Computed values

Formula & Case & Theory & Remark & Result \\
\hline
bare α-quartz SiO₂(0001) reconstructed into surface Si–O–Si bridges & etch step (*O)SiF3 + HCl(g) → *OH + SiClF3(g) (HCl breaking the last Si-O back bond; once the site has reacted with 3 HF), 1.44 nm² cell & HSE06-D3(BJ)//r²SCAN+rVV10 with a ωB97M-V cluster correction & r2SCAN+rVV10 missed its lab check on barriers & E_act (adsorbed reactants → TS) 1.49 eV; transition-state energy minus the sum of the isolated reactant energies 1.25 eV; reverse activation energy relative to the adsorbed products 1.21 eV; effective activation energy Ea,eff (largest rise from any state to any subsequent state, desorption included) 1.49 eV \\
H/Si(110) at a coverage of one H on every top-layer Si atom & etch step (*Si)(*SiH)Si(OH)2 + H2O(g) + NH3(g) → (*SiH)Si(OH)3 + *SiH + NH3(g) (H2O breaking the Si-Si back bond, with NH3 as the proton's relay; once the site has reacted with 1 H2O), 1.25 nm² cell & HSE06-D3(BJ)//r²SCAN+rVV10 with a ωB97M-V cluster correction & r2SCAN+rVV10 missed its lab check on barriers; the saddle covers only part of the step & E_act (adsorbed reactants → TS) 0.53 eV; transition-state energy minus the sum of the isolated reactant energies -0.37 eV; reverse activation energy relative to the adsorbed products 1.34 eV \\
H/Ge(110) at a coverage of one H on every top-layer Ge atom & etch step (*Ge)(*GeH)2Ge(OH) + HF(g) → (*GeH)2GeF(OH) + *GeH (HF breaking the Ge-Ge back bond), 1.36 nm² cell & r²SCAN+rVV10 & this method missed its lab check on barriers & E_act (adsorbed reactants → TS) 1.86 eV; transition-state energy minus the sum of the isolated reactant energies 1.31 eV; ΔE‡_rev 1.35 eV \\
NH₂/NH-terminated β-Si₃N₄(0001) (6.0 NH₂/nm², 6.0 NH/nm²) & etch step (*N)2(*NH)Si(CF3) + HF(g) → (*N)2SiF(CF3) + *NH2 (HF breaking the Si-N back bond (to *NH)), 1.50 nm² cell & HSE06-D3(BJ)//r²SCAN+rVV10 with a ωB97M-V cluster correction & r2SCAN+rVV10 missed its lab check on barriers; a higher saddle may lie on the way; the path runs on past a lower adduct & E_act (adsorbed reactants → TS) 2.11 eV \\